Simulation summary

Mg4Al3In [R-3m, #166] was studied in DFT (PBE) (remark: doubtful: it includes the strain energy of another functional's geometry), where its energy of mixing from MgAl and MgIn in the R-3m structure equals 21.03 meV/atom.
Within r2SCAN+D3(BJ), Al2InGa3N6 [C2/m, #12] is found to have a volume of 9.5 Å³ per atom.